First-principles data

formula & method & remark & result \\
\hline
a vacancy of W in free-standing monolayer WSe2 (2H) under 2% biaxial compression & r2SCAN+rVV10 & - & equilibrium charge state at midgap 0.00 e \\
Hf on Mo's site in free-standing monolayer 2H-MoTe2 & dielectric-dependent range-separated hybrid r2SCAN & - & equilibrium charge state at midgap -1 e; maximum stable defect charge q$_{max}$ 1 e; lower limit of the stable charge-state range -2 e \\
Mn_Mo in free-standing monolayer 2H-MoSe$_2$ & HSE & - & equilibrium charge state at midgap 0.00 e; maximum stable defect charge q$_{max}$ 1 e; lower limit of the stable charge-state range -1 e \\
F-for-Se substitution in a freestanding 1T-phase SnSe$_2$ monolayer & rev-vdW-DF2 & - & equilibrium charge state at midgap 1 e \\
free-standing single layer of 1T-ZrSe$_2$ with one adsorbed hydrogen atom & rev-vdW-DF2 & - & equilibrium charge state at midgap 1 e \\
Au_ad on free-standing puckered single-layer SnSe & dielectric-dependent range-separated hybrid r2SCAN & - & equilibrium charge state at midgap 1 e; maximum stable defect charge q$_{max}$ 1 e; lower limit of the stable charge-state range -1 e \\
Ru_Mo with an adjacent S vacancy in freestanding single-layer 2H-MoS$_2$ & dielectric-dependent range-separated hybrid r2SCAN & - & equilibrium charge state at midgap 0.00 e; maximum stable defect charge q$_{max}$ 1 e; lower limit of the stable charge-state range -1 e \\
Re-for-Zr substitution in a freestanding 1T-phase ZrS$_2$ monolayer & HSE & - & equilibrium charge state at midgap 0.00 e; maximum stable defect charge q$_{max}$ 1 e; lower limit of the stable charge-state range -1 e \\
Cr adatom on free-standing monolayer h-BN & HSE & a further charge may be stable & equilibrium charge state at midgap 0.00 e; maximum stable defect charge q$_{max}$ 1 e; lower limit of the stable charge-state range 0.00 e \\
Ta_Mo in free-standing monolayer Janus 2H-MoSSe & rev-vdW-DF2 & - & equilibrium charge state at midgap -1 e \\
Pt on Pd's site in free-standing monolayer PdSe2 (pentagonal) & rev-vdW-DF2 & - & equilibrium charge state at midgap 0.00 e \\
freestanding TiS$_3$ monolayer with one inner S atom replaced by O & rev-vdW-DF2 & - & equilibrium charge state at midgap 0.00 e \\
N on P's site in free-standing monolayer phosphorene & rev-vdW-DF2 & - & equilibrium charge state at midgap 0.00 e \\
CH on Se's site in free-standing monolayer 1T-PtSe2 & HSE & a charge is only barely stable & equilibrium charge state at midgap -1 e; maximum stable defect charge q$_{max}$ 1 e; lower limit of the stable charge-state range -1 e \\
free-standing single layer of 1T-PtS$_2$ with one adsorbed bismuth atom & rev-vdW-DF2 & - & equilibrium charge state at midgap 0.00 e \\
Se-site substitutional OH in a single layer of GaSe in vacuum & dielectric-dependent range-separated hybrid r2SCAN & - & equilibrium charge state at midgap 1 e; maximum stable defect charge q$_{max}$ 1 e; lower limit of the stable charge-state range -1 e \\
Sc on W's site in free-standing monolayer 2H-WS2 & dielectric-dependent range-separated hybrid r2SCAN & a further charge may be stable & equilibrium charge state at midgap -1 e; maximum stable defect charge q$_{max}$ 1 e; lower limit of the stable charge-state range -2 e \\
gallium ad-atom on a free-standing GaS sheet one layer thick & HSE & - & equilibrium charge state at midgap 1 e; maximum stable defect charge q$_{max}$ 1 e; lower limit of the stable charge-state range -1 e \\
sodium ad-atom on a free-standing InSe sheet one layer thick & dielectric-dependent range-separated hybrid r2SCAN & a charge is only barely stable & equilibrium charge state at midgap 1 e; maximum stable defect charge q$_{max}$ 1 e; lower limit of the stable charge-state range -1 e \\
a vacancy of S in free-standing monolayer SnS (puckered) & r2SCAN+rVV10 & - & equilibrium charge state at midgap 0.00 e \\
Cl_S in free-standing monolayer Janus 2H-WSSe & rev-vdW-DF2 & - & equilibrium charge state at midgap 1 e \\
Si-site N in free-standing WSi$_2$N$_4$ single layer & HSE & a further charge may be stable & equilibrium charge state at midgap -1 e; maximum stable defect charge q$_{max}$ 0.00 e; lower limit of the stable charge-state range -2 e \\
O-site Sn in free-standing SnO single layer & dielectric-dependent range-separated hybrid r2SCAN & a further charge may be stable & equilibrium charge state at midgap 0.00 e; maximum stable defect charge q$_{max}$ 2 e; lower limit of the stable charge-state range -2 e \\
Te-site C in free-standing GaTe single layer & rev-vdW-DF2 & - & equilibrium charge state at midgap 0.00 e \\
O-site Cl in free-standing BiOCl single layer & r2SCAN+rVV10 & - & equilibrium charge state at midgap 1 e \\